Simulation summary

Task: estimate the HSE06 hybrid DFT result for Ti2Nb2MoNi (space group P4mm) (+3% biaxial strain in the (110) plane, other dimensions held).
Answer: mean density of states in a window of roughly ±0.2 eV centred on EF 0.784 states/eV per atom